DFT results

Formula & Case & Functional & Remark & Result \\
\hline
unsupported (100) nanosheet comprising 4 cationic layers of orthorhombic Pbcn-ZrO$_2$ & hkl relative to a 5.0 Å × 5.6 Å × 5.2 Å cell, unpassivated & LDA on r2SCAN+rVV10 geometries & not checked against measurements; the Pbcn crystal isn't quite a minimum; the film left that phase as it relaxed, and what it became depends on the search & surface excess energy per unit area relative to the parent crystal, averaged over both sides 1.580 J m-2; energy with respect to the bulk monoclinic (P21/c) phase 915.8 meV per cation; absolute difference in E$_{vac}$ between the top and bottom surfaces 0.00 eV \\
unsupported 5-cation-layer (111) slab cleaved from ferroelectric o-Hf$_{0.5}$Zr$_{0.5}$O$_2$ (Pca21) & polar axis along c, alternating Hf and Zr planes, 1 NH$_3$ adsorbed per 45 Å² surface cell on each side & r2SCAN on r2SCAN+rVV10 geometries & not checked against measurements; includes the effect of the field from its faces' net charge & surface excess energy per unit area relative to the parent crystal and gaseous NH$_3$ at 0 K, averaged over both sides 0.948 J m-2; excess energy over the bulk monoclinic (P21/c) polymorph and free NH$_3$ molecules at 0 K 323.1 meV per cation; average adsorption energy E$_{ads}$ per NH$_3$ molecule, referenced to the clean slab (negative if favourable) -1.320 eV \\
unsupported 6-cation-layer HfO$_2$ (100) slab cleaved from the tetragonal P42/nmc phase & hkl relative to a 3.6 Å × 3.6 Å × 5.2 Å cell, unpassivated & HSE06 on r2SCAN+rVV10 geometries & not checked against measurements; the film left that phase as it relaxed, and what it became depends on the search & surface excess energy per unit area relative to the parent crystal, averaged over both sides 1.151 J m-2; energy with respect to the bulk monoclinic (P21/c) phase 595.2 meV per cation; absolute difference in E$_{vac}$ between the top and bottom surfaces 0.00 eV \\